Simulation summary

We ran RPBE on r2SCAN geometries on Ta solute in zirconium monocarbide (ZrC) (Fm-3m, cubic) (rich limits set by the pure elements or spontaneous vacancies, ignoring other compounds) (remark: the same calculation in r2SCAN missed its lab check; this route is in doubt) and found that its activation energy for Zr-vacancy-mediated diffusion at equilibrium under Zr-rich conditions, referenced to the most stable site is 11.59 eV and its equilibrium activation energy for diffusion by the Zr vacancy mechanism, relative to its most stable site (C-rich limit) is 10.71 eV.
We ran RPBE on r2SCAN geometries on dissolved Fe in ZrB2 (P6/mmm) (rich limits set by the pure elements or spontaneous vacancies, ignoring other compounds) (remark: the same calculation in r2SCAN missed its lab check; may not be converged with the cell's size; this route is in doubt) and found that its activation energy for Zr-vacancy-mediated diffusion at equilibrium under Zr-rich conditions, referenced to the most stable site is 10.86 eV and its equilibrium activation energy for diffusion by the Zr vacancy mechanism, relative to its most stable site (B-rich limit) is 6.53 eV.